non-crystalline InGaZnO4, O atom (neighbours Ga at 1.84 Å (which has 4 O), Zn at 1.88 Å (4 O), In at 2.16 Å (6 O); 2.37 Å from the defect) at interstitial H (charge 0; as H on metal; nearest metals Zn at 2.0 Å, Ga at 2.3 Å, Ga at 2.5 Å, Zn at 2.6 Å and Zn at 2.7 Å)
functional: DFT (r2SCAN)
remark: a learned potential made the glass; the structure isn't a minimum in HSE06; this form is never the stable one in HSE06
integrated s spin density within the atom's PAW sphere: 0.004 electrons
p component of the local spin magnetization in the PAW sphere: 0.099 electrons